DFT results

Compound & Space group & Functional & Volumetric mass density [g/cm^3] & Energy relative to competing phases [meV atom⁻¹] \\
\hline
NdDyBiO4Cl & P4mm & HSE06 hybrid DFT & 7.31 & 40 \\